r2SCAN predicts that a neutral N vacancy in Li6WN4 (space group P42/nmc) has a ΔM$_{tot}$ per vacancy of 1 μB.
r2SCAN+U predicts that Li2Mg9HfW4O24 (space group R3) has a magnetic moment of 0.00 μB per atom.